formula & symmetry & method & result & lab value \\
\hline
LaNi2Al5 & Immm & r²SCAN & volume 17 Å³/atom & - \\
HgRb$_{2}$Br$_{4}$ & No. 4 & r2SCAN+rVV10 & volume 37 Å³/atom & - \\
Al$_{9}$Ni$_{2}$Nb$_{2}$Hf$_{6}$ & No. 187 & r²SCAN & largest atomic moment 0.30 μB; magnetisation 0.08 T; size of the spin polarisation at Fermi level 15 %; lead of parallel spins over the best other order 0.0 meV per magnetic atom & - \\
Au$_{3}$Pt$_{2}$Sr & No. 191 & r²SCAN & density 14.62 g/cm³; energy above competing phases 65 meV/atom; cohesive energy 4.38 eV/atom; states at Fermi level 0.37 per eV per atom & - \\
OsTi$_{2}$ & No. 139 & the learned potential PET-MAD & height above the crystal of the lowest other structure found, in a learned potential at its own relaxed structures -4 meV per atom & - \\
Co4NiPt & Amm2 & r²SCAN & volume 12 Å³/atom & - \\
Zn2Co3FeO8 & R-3m & r2SCAN+U & volume 10 Å³/atom & - \\
Cs$_{3}$NiO$_{6}$ & No. 2 & HSE06 & band gap by HSE06 2.23 eV & - \\
L21 AlNbFe$_{2}$ & - & r²SCAN & formation energy -0.2 eV/atom & - \\
K2TiP2 & P-4m2 & r²SCAN & volume 26 Å³/atom & - \\
RuLa$_{2}$LiO$_{6}$ & No. 14 & r²SCAN & density 6.51 g/cm³; cohesive energy 5.99 eV/atom & - \\
elemental selenium (Se) & No. 229 & PBE & density 5.25 g/cm³; energy above competing phases 304 meV/atom; cohesive energy 2.32 eV/atom; states at Fermi level 0.95 per eV per atom & Se (P3121): cohesive energy = 54 kcal/mol, or 2.34 eV per atom (enthalpy of formation of gaseous atoms at 298 K); Se (phase not stated): density = 4.79 g/cm³ (one of several solid forms) \\
calcium carbonate (CaCO$_{3}$) & No. 155 & r²SCAN & density 2.67 g/cm³; energy above competing phases 23 meV/atom; cohesive energy 6.05 eV/atom & CaCO3 (R-3c): cohesive energy = 2850 kJ/mol (standard enthalpy of atomization); CaCO3 (calcite, R-3c): density = 2.71 g/cm³ (at STP) \\
GaZn$_{2}$CuPoTe$_{3}$ & No. 31 & HSE06 & theoretical least direct gap 1.39 eV & - \\
CuTe2Cl & Pcca & r2SCAN+rVV10 & density 5.54 g/cm³; energy above competing phases -46 meV/atom; cohesive energy 2.99 eV/atom & - \\
AgCsF$_{2}$ & No. 140 & HSE06 & theoretical band gap 2.8 eV & - \\